When monoclinic MoVSn₂Se₈ (space group Pm, monoclinic) is calculated with rev-vdW-DF2, the near-Fermi-level density of states (DOS, window half-width ≈ 0.4 eV) is 0.406 states/eV per atom.

When orthorhombic Hf₃Nb₅C₂N₆ (space group Amm2, orthorhombic) (under biaxial strain of +2% in the (001) plane, other dimensions fixed) is calculated with DFT-PBE, the near-Fermi-level density of states (DOS, window half-width ≈ 0.4 eV) is 0.374 states/eV per atom, the energy relative to the unstrained structure is 17.62 meV/atom and the average in-plane normal stress (+ tensile, − compressive) is 11.98 GPa.

When trigonal Ga₃N₂Sb (space group P3m1, trigonal) is calculated with DFT (LDA) (remark: doubtful), the near-Fermi-level density of states (DOS, window half-width ≈ 0.4 eV) is 0.203 states/eV per atom.

When orthorhombic FeSe (space group Cmme, orthorhombic) (biaxial ε_∥ = +2.4%, (001) plane) is calculated with DFT (LDA), the near-Fermi-level density of states (DOS, window half-width ≈ 0.4 eV) is 0.674 states/eV per atom, the maximum spin magnetic moment on a single atom is 1.389 Bohr magnetons, the energy relative to the unstrained structure is 6.675 meV/atom and the average in-plane normal stress (+ tensile, − compressive) is 2.333 GPa.

When monoclinic Ba₂Ni₅Ge₄ (space group C2/m, monoclinic) (biaxial ε_∥ = -0.8%, (010) plane) is calculated with DFT-r2SCAN, the near-Fermi-level density of states (DOS, window half-width ≈ 0.4 eV) is 0.556 states/eV per atom, the energy relative to the unstrained structure is 1.277 meV/atom and the average in-plane normal stress (+ tensile, − compressive) is -1.304 GPa.

We ran DFT-r2SCAN on B2 MnNi (space group Pm3̄m, cubic) (remark: not the ground state) and found that its near-Fermi-level density of states (DOS, window half-width ≈ 0.4 eV) is 0.580 states/eV per atom, its spin polarisation of the electronic states near the Fermi level is 3.01 % and its maximum spin magnetic moment on a single atom is 3.868 Bohr magnetons.

We ran DFT-PBE on Sn2GePb (space group Pm) and found that its near-Fermi-level density of states (DOS, window half-width ≈ 0.4 eV) is 0.209 states/eV per atom.

We ran DFT-PBE on Ti4Pt3RuSi8 (space group Pm) and found that its near-Fermi-level density of states (DOS, window half-width ≈ 0.4 eV) is 0.621 states/eV per atom.

When orthorhombic TiV₂NbO₈ (space group Cmmm, orthorhombic) is calculated with DFT-PBE, the near-Fermi-level density of states (DOS, window half-width ≈ 0.4 eV) is 0.447 states/eV per atom, the spin polarisation of the electronic states near the Fermi level is 91.29 % and the maximum spin magnetic moment on a single atom is 1.352 Bohr magnetons.

When orthorhombic ordered ZnGa₁.₇₅Al₀.₂₅ (space group Amm2, orthorhombic) is calculated with WC, the near-Fermi-level density of states (DOS, window half-width ≈ 0.4 eV) is 0.320 states/eV per atom.

When orthorhombic Nb₂TaGeO₈ (space group Pmm2, orthorhombic) is calculated with DFT-PBEsol (remark: doubtful: the average over energy may be far from the value at the Fermi level itself, and can even change the other way), the near-Fermi-level density of states (DOS, window half-width ≈ 0.4 eV) is 0.358 states/eV per atom.

We ran optB88-vdW on orthorhombic W₂VCrN₄ (space group Pmm2, orthorhombic) and found that its near-Fermi-level density of states (DOS, window half-width ≈ 0.4 eV) is 0.546 states/eV per atom.

We ran DFT-r2SCAN on tetragonal Cr₃P (space group I4̄, tetragonal) (biaxial ε_∥ = +1%, (001) plane) (remark: doubtful: the average over energy may be far from the value at the Fermi level itself, and can even change the other way) and found that its near-Fermi-level density of states (DOS, window half-width ≈ 0.4 eV) is 0.943 states/eV per atom.

When TaNbC2 (space group P-6) is calculated with DFT-PBEsol, the near-Fermi-level density of states (DOS, window half-width ≈ 0.4 eV) is 0.528 states/eV per atom.

We ran DFT-PBE on tetragonal Pt₂NiCu₉ (space group P4/mmm, tetragonal) (sheared by +3.6% between the [001] and [100] axes) (remark: doubtful) and found that its near-Fermi-level density of states (DOS, window half-width ≈ 0.4 eV) is 0.464 states/eV per atom.

We ran DFT-r2SCAN on monoclinic ZrNb₅N₆ (space group C2/m, monoclinic) and found that its near-Fermi-level density of states (DOS, window half-width ≈ 0.4 eV) is 0.438 states/eV per atom.

We ran DFT-PBE on monoclinic CoNiSb₆ (space group C2/m, monoclinic) and found that its near-Fermi-level density of states (DOS, window half-width ≈ 0.4 eV) is 0.409 states/eV per atom.

We ran AM05 on trigonal Cr₃Mo₃CN₅ (space group P3m1, trigonal) and found that its near-Fermi-level density of states (DOS, window half-width ≈ 0.4 eV) is 0.710 states/eV per atom, its spin polarisation of the electronic states near the Fermi level is 36.24 % and its maximum spin magnetic moment on a single atom is 2.478 Bohr magnetons.

When hexagonal YMn₃V₃Ge₆ (space group P6mm, hexagonal) is calculated with AM05, the near-Fermi-level density of states (DOS, window half-width ≈ 0.4 eV) is 0.613 states/eV per atom, the spin polarisation of the electronic states near the Fermi level is 20.02 % and the maximum spin magnetic moment on a single atom is 1.983 Bohr magnetons.

We ran DFT-PBEsol on simple cubic Sb (remark: doubtful) and found that its near-Fermi-level density of states (DOS, window half-width ≈ 0.4 eV) is 0.494 states/eV per atom.

We ran PBE+D3(BJ) on orthorhombic VW₃S₈ (space group Imm2, orthorhombic) and found that its near-Fermi-level density of states (DOS, window half-width ≈ 0.4 eV) is 0.237 states/eV per atom.

We ran DFT-PBE on monoclinic ordered WVGe₁.₅Si₂.₅ (space group Pm, monoclinic) and found that its near-Fermi-level density of states (DOS, window half-width ≈ 0.4 eV) is 0.318 states/eV per atom.

We ran DFT-PBE on zeta phase FeZn₁₃ (sheared by +4.5% between the [100] and [010] axes) and found that its near-Fermi-level density of states (DOS, window half-width ≈ 0.4 eV) is 0.298 states/eV per atom.

When orthorhombic ZnBi (space group Pbca, orthorhombic) (under biaxial strain of +1.6% in the (001) plane, other dimensions fixed) is calculated with DFT-PBEsol, the near-Fermi-level density of states (DOS, window half-width ≈ 0.4 eV) is 0.164 states/eV per atom, the energy relative to the unstrained structure is 4.020 meV/atom and the average in-plane normal stress (+ tensile, − compressive) is 1.596 GPa.

We ran SCAN on VO₂(B) (space group C2/m, monoclinic) and found that its near-Fermi-level density of states (DOS, window half-width ≈ 0.4 eV) is 0.364 states/eV per atom, its spin polarisation of the electronic states near the Fermi level is 99.98 % and its maximum spin magnetic moment on a single atom is 1.171 Bohr magnetons.

When rhombohedral GaB₆P₇ (space group R3m, rhombohedral) is calculated with DFT-r2SCAN (remark: doubtful), the near-Fermi-level density of states (DOS, window half-width ≈ 0.4 eV) is 0.054 states/eV per atom.

When In3PSb2 (space group Fmm2) is calculated with SCAN (remark: doubtful: the cell's symmetry or starting geometry may have kept it from a lower structure), the near-Fermi-level density of states (DOS, window half-width ≈ 0.4 eV) is 0.526 states/eV per atom.

We ran DFT-PBE on RuNb2N3 (space group P-62m) and found that its near-Fermi-level density of states (DOS, window half-width ≈ 0.4 eV) is 0.784 states/eV per atom.

When orthorhombic MgFeCr₄O₈ (space group Imm2, orthorhombic) is calculated with DFT-PBEsol (remark: doubtful), the near-Fermi-level density of states (DOS, window half-width ≈ 0.4 eV) is 0.238 states/eV per atom and the spin polarisation of the electronic states near the Fermi level is -97.26 %.

We ran DFT-PBEsol on orthorhombic WTa₃O₈ (space group Cmmm, orthorhombic) and found that its near-Fermi-level density of states (DOS, window half-width ≈ 0.4 eV) is 0.445 states/eV per atom.

We ran DFT-PBEsol on tetragonal Co₂Pd₃Si₁₀ (space group I4/mmm, tetragonal) (biaxial ε_∥ = +0.8%, (001) plane) and found that its near-Fermi-level density of states (DOS, window half-width ≈ 0.4 eV) is 0.254 states/eV per atom, its energy relative to the unstrained structure is 0.514 meV/atom and its average in-plane normal stress (+ tensile, − compressive) is 0.844 GPa.

We ran PBEsol+SOC on trigonal ordered CuS₀.₅Se₀.₅ (space group P3m1, trigonal) (under uniaxial strain of +1.5% in the [0001] direction) and found that its near-Fermi-level density of states (DOS, window half-width ≈ 0.4 eV) is 0.349 states/eV per atom.